D022 Ni3Nb (100) surface, 5.5 Å thin film by DFT-r2SCAN (remark: doubtful: it includes the strain energy of another functional's geometry) -> E_surf 2.82 J/m^2
lonsdaleite (carbon), (10-11) surface plane, H-terminated 8.7 Å slab by WC -> E_vac − E_VBM 3.29 eV
rhombohedral BaCaF4 (11-20) surface (space group R-3m), 8.3 Å thin film by PET-OMat-S (machine-learned potential) -> E_surf 0.32 J/m^2
monoclinic Pb6SSe2Te3 (010) surface (space group C2/m), 19.9 Å thin film by DFT-PBE -> EA 4.17 eV
triclinic Sb4SeTe5 (space group P1), neutral Se self-interstitial, 30 atoms per supercell by PBE+D3(BJ) -> calculated gap between the highest occupied and lowest unoccupied levels 0.106 eV
alpha-quartz SiO2 (space group P3221), (0001) surface, 5.5 Å film by RPBE -> calculated bandgap 3.63 eV; vs measured: bulk SiO2 (quartz, P3121): band gap 9.0 eV (approximate)
rutile SnO2 (space group P42/mnm), N substituting for O, 1 in 32 by DFT (LDA) -> calculated maximum bandgap in the neighbourhood of the Fermi energy 0.710 eV, calculated gap between the highest occupied and lowest unoccupied levels 0.710 eV; vs measured: SnO2 (P42/mnm): band gap 3.5 eV (n-type electrode)
NaTl-type LiZn (111) surface (space group Fd-3m), 3.5 Å thin film by DFT (LDA) (remark: doubtful) -> density of states within about 0.2 eV of the Fermi energy 0.584 states/eV per atom
beta-tin nitride (0001) surface (space group P6_3/m), 8.6 Å thin film by DFT-PBEsol (remark: doubtful: the gap is so narrow that the bands may be crossed or inverted) -> calculated bandgap 0.06 eV; vs measured: bulk Sn3N4 (γ, spinel, Fd-3m): band gap 1.55 eV
scheelite-type zirconium silicate by PET-MAD-S 1.6 (machine-learned potential) -> maximum phonon frequency at Γ (simulation cell) 869.9 1/cm
rhombohedral SiGe (space group R3m), Mn at the Si position (next to 1 Ge and 3 Si), biaxially strained by +2.4% in the (0001) plane ({111} in cubic notation), 25% replaced by manganese by BLYP -> total magnetic moment per cell 3 μ_B, largest local magnetic moment (spin contribution) 3.229 μ_B
orthorhombic In2SeS (100) surface (space group Pmn2_1), 6.1 Å thin film by HSE06@PBE -> E_vac − E_VBM 5.92 eV
Sr2TiNbO6 (space group I4/m), La substituting for Sr, 1 in 6 by AM05 -> density of states within about 0.4 eV of the Fermi energy 0.246 states/eV per atom
L10 NiPt by CHGNet 0.3.0 (machine-learned potential) -> atomic volume 13.3 Å³ per atom
monoclinic Bi3SbS2Te3Se (space group Cm) by r2SCAN+D3(BJ) -> atomic volume 30.5 Å³ per atom
monoclinic Ag2Ni3Sn2 (001) surface (space group C2/m), 10.0 Å thin film by DFT-PBE (remark: doubtful: it includes the strain energy of another functional's geometry) -> E_surf 1.14 J/m^2
monoclinic GaAlN2 (010) surface (space group Cm), 7.9 Å thin film by HSE06@PBE -> E_vac − E_VBM 6.62 eV
hexagonal vanadium nitride (space group P6_3/mmc) by rSCAN -> density of states within about 0.4 eV of the Fermi energy 0.501 states/eV per atom
C15 HfZn2, Zr at the Hf position, 1-in-8 replacement by PW91 (remark: doubtful) -> density of states within about 0.4 eV of the Fermi energy 0.895 states/eV per atom
rhombohedral Sn4As3 (10-11) surface (space group R-3m), 10.7 Å thin film by DFT-PBE -> avg. NN distance r_NN 2.766 Å, slab thickness between the outermost nuclei 10.03 Å, minimum distance between any two atoms 2.720 Å
orthorhombic WTiIr2O8 (010) surface (space group Immm), 9.7 Å thin film by DFT-PBE -> E_vac − E_F 5.53 eV
cubic SrNbO3 by DFT-r2SCAN -> density of states within about 0.4 eV of the Fermi energy 0.250 states/eV per atom
B11 ZrAg (space group P4/nmm), (001) surface, 13.1 Å film by rev-vdW-DF2 -> density of states within about 0.2 eV of the Fermi energy 1.053 states/eV per atom
B1 strontium selenide by DFT-PBEsol -> G_H 29.21 GPa, Hill-averaged Young's modulus 72.18 GPa, elastic stiffness constant C11 106.9 GPa, elastic stiffness constant C12 14.71 GPa, elastic stiffness constant C44 21.34 GPa, maximum phonon frequency at Γ (simulation cell) 149.1 1/cm